{"compound": "O diffusion along the coincidence interface of Mo(110) with Si-terminated 3C-SiC(111)", "system": "6:5 surface unit cells, twist angle 19.5°, in-plane strain in SiC of 2.3% and 0.2%", "method": "RPBE", "remark": "the same calculation in r2SCAN missed its lab check; an idealized interface", "energy barrier for interstitial oxygen migration parallel to [-111] [eV]": 1.50, "energy barrier for interstitial oxygen migration parallel to [1-12] [eV]": 1.62}
{"compound": "O interfacial diffusion along the coincidence boundary between Cu(111) and 3C-SiC(111) terminated by Si", "system": "13:9 surface unit cells, twist angle 13.9°, in-plane strain in SiC of -1.4% and -1.4%", "method": "DFT (r2SCAN)", "remark": "this method missed its lab check; an idealized interface", "energy barrier for interstitial oxygen migration parallel to [-101] [eV]": 2.01, "energy barrier for interstitial oxygen migration parallel to [1-21] [eV]": 2.01}
{"compound": "O diffusion along the Σ13 (431)[-111] symmetric tilt grain boundary in fcc Cu", "method": "RPBE", "remark": "the same calculation in r2SCAN missed its lab check", "energy barrier for interstitial oxygen migration parallel to [-111] [eV]": 0.39, "energy barrier for interstitial oxygen migration parallel to [2-57] [eV]": 0.74}
{"compound": "O diffusion along the Σ7 (321)[-111] symmetric tilt grain boundary in bcc Mo", "method": "RPBE", "remark": "the same calculation in r2SCAN missed its lab check", "energy barrier for interstitial oxygen migration parallel to [-111] [eV]": 0.44, "energy barrier for interstitial oxygen migration parallel to [1-45] [eV]": 2.35}